DFT results

r2SCAN run on ZnPd11Ni4Se2 (Pmmm, orthorhombic) finished: cell volume per atom = 14.9 A^3/atom
r2SCAN run on YPdPt4Al2 (I4/mmm) finished: cell volume per atom = 15.8 A^3/atom
r2SCAN run on CdMn (Pm-3m, cubic) finished: cell volume per atom = 18.2 A^3/atom
r2SCAN+rVV10 run on YRhTiO5 (P21/c) finished: cell volume per atom = 10.9 A^3/atom
r2SCAN run on SrCs2Si4 (R3, rhombohedral) finished: cell volume per atom = 34.0 A^3/atom
r2SCAN run on GaCuTi6 (P3m1, trigonal) finished: cell volume per atom = 16.1 A^3/atom
r2SCAN+rVV10 run on Cu2SO4 (copper(I) sulfate) (Fddd, orthorhombic) finished: cell volume per atom = 12.1 A^3/atom
r2SCAN run on Fe2Ta3Si (C2/m, monoclinic) finished: cell volume per atom = 14.4 A^3/atom